Computed values

InScN2 [P1], neutral copper interstitial defect, 24-atom simulation cell | DFT-HSE06 | computed largest energy gap near the Fermi level 2.349 eV | computed energy of the lowest unoccupied state relative to the highest occupied state 0.000 eV
YAlO3 [Pnma], Co substituting for Al, 1 in 8 | DFT-HSE06 (remark: doubtful: two programs disagree under PBEsol) | computed largest energy gap near the Fermi level 3.212 eV | computed energy of the lowest unoccupied state relative to the highest occupied state 3.212 eV | total spin moment ms of the cell 4 μB | highest spin moment of any atom 3.167 μB
CoTaGe [F-43m], iridium replacing cobalt, 1 of 8 replaced | GW (G0W0 from r²SCAN) | computed largest energy gap near the Fermi level 1.290 eV | computed energy of the lowest unoccupied state relative to the highest occupied state 1.290 eV
lithium niobite (LiNbO2) | r²SCANh | computed largest energy gap near the Fermi level 2.477 eV | computed energy of the lowest unoccupied state relative to the highest occupied state 2.408 eV
AlIn7PAs7 [Pmm2], neutral indium-site vacancy (site 4 of 7), 32-atom simulation cell | DFT-HSE06 | computed largest energy gap near the Fermi level 0.269 eV | computed energy of the lowest unoccupied state relative to the highest occupied state 0.000 eV
BeLiAs [P63mc] | DFT-HSE06 | computed largest energy gap near the Fermi level 1.953 eV | computed energy of the lowest unoccupied state relative to the highest occupied state 1.953 eV
MnRbFrF5 [Pmmm], iron replacing manganese, 1 of 4 replaced | DFT-HSE06 | computed largest energy gap near the Fermi level 3.947 eV | computed energy of the lowest unoccupied state relative to the highest occupied state 3.947 eV | total spin moment ms of the cell 1 μB | highest spin moment of any atom 4.238 μB
Al4Ga3As7 [R3], neutral arsenic-site vacancy (site 3 of 3), 28-atom simulation cell | rSCAN | computed largest energy gap near the Fermi level 1.398 eV | computed energy of the lowest unoccupied state relative to the highest occupied state 0.000 eV
Y2CaSe4 [P2/m] | GW (G0W0 from r²SCAN) | computed largest energy gap near the Fermi level 2.485 eV | computed energy of the lowest unoccupied state relative to the highest occupied state 2.485 eV
HfBr2I2 [P2/c], neutral bromine-site vacancy, 30-atom simulation cell | r²SCAN+D3(BJ) | computed largest energy gap near the Fermi level 1.550 eV | computed energy of the lowest unoccupied state relative to the highest occupied state 0.929 eV
indium monosulfide [Pnnm] | r²SCAN+rVV10 | computed largest energy gap near the Fermi level 1.408 eV | computed energy of the lowest unoccupied state relative to the highest occupied state 1.408 eV; vs measured: band gap = 1.9 eV (orthorhombic)
Ga3Al5As8 [Cm], neutral As-on-Ga antisite (site 2 of 2), 64-atom cell | DFT-PBEsol | computed largest energy gap near the Fermi level 0.392 eV | computed energy of the lowest unoccupied state relative to the highest occupied state 0.316 eV
InKP [C2/m], neutral indium-site vacancy, 36-atom simulation cell | DSH | computed largest energy gap near the Fermi level 0.486 eV | highest spin moment of any atom 0.179 μB
In8Te2Se3S3, neutral tellurium-site vacancy (site 2 of 2) in a sheet, 32-atom simulation cell | DFT-r2SCAN | computed largest energy gap near the Fermi level 0.931 eV | computed energy of the lowest unoccupied state relative to the highest occupied state 0.931 eV
PbMgSSe [P-6m2], neutral selenium antisite on the lead site, 32-atom simulation cell | mTASK | computed largest energy gap near the Fermi level 1.462 eV | computed energy of the lowest unoccupied state relative to the highest occupied state 1.462 eV
Sr2MoO5 [C2/m] | r²SCAN0 | computed largest energy gap near the Fermi level 4.772 eV | computed energy of the lowest unoccupied state relative to the highest occupied state 4.772 eV
LiBi3O4At2 [C2] | DFT-HSE06 | computed largest energy gap near the Fermi level 1.783 eV | computed energy of the lowest unoccupied state relative to the highest occupied state 1.783 eV
Ga4In2Te3S3, ultrathin sheet | DFT-HSE06 | computed largest energy gap near the Fermi level 2.189 eV | computed energy of the lowest unoccupied state relative to the highest occupied state 2.189 eV
W4NbS5Se5, bismuth replacing selenium (site 1 of 5) in a sheet, 1 of 10 replaced | DFT-HSE06 | computed largest energy gap near the Fermi level 1.482 eV | computed energy of the lowest unoccupied state relative to the highest occupied state 0.000 eV
ZnCd2Te3 [Pm], neutral tellurium-site vacancy (site 4 of 6), 24-atom simulation cell | DFT-HSE06 | computed largest energy gap near the Fermi level 1.385 eV | computed energy of the lowest unoccupied state relative to the highest occupied state 1.385 eV
Cd6MgSe3Te4 [R3m] | WC | computed largest energy gap near the Fermi level 0.298 eV | computed energy of the lowest unoccupied state relative to the highest occupied state 0.298 eV
stibioclaudetite (SbAsO3), silicon replacing antimony, 1 of 8 replaced | r²SCAN+D3(BJ) | computed largest energy gap near the Fermi level 2.298 eV | computed energy of the lowest unoccupied state relative to the highest occupied state 2.298 eV
manganese(II) sulfide [Cmc21], chlorine replacing sulfur, 1 of 16 replaced | DFT-PBEsol | computed largest energy gap near the Fermi level 1.074 eV | computed energy of the lowest unoccupied state relative to the highest occupied state 0.000 eV
BiLa2O5 [C2] | DFT (LDA) | computed largest energy gap near the Fermi level 0.882 eV | computed energy of the lowest unoccupied state relative to the highest occupied state 0.882 eV